Computed values

Sc2CI2 (R-3m, no. 166) / HSE06 with spin-orbit coupling / calculated band gap: 0.40 eV
Ba2NiC2Te (P2/c, no. 13) / HSE06 / calculated band gap: 1.16 eV
AcAuN (C2/m, no. 12) / r2SCAN+rVV10 / calculated band gap: 0.00 eV
RbNaS (P4/nmm) / PBE / calculated band gap: 2.29 eV